Compound, Symmetry, System, Functional, IP [eV]
hexagonal Al2BaO4 (10-10), P63, "O termination above 2 Al, from the bulk band edges", r²SCAN, 6.92